ordered PbZr0.6Ti0.4O3 in #8
functional: hybrid DFT (HSE06)
heat of formation: -2.5 eV/atom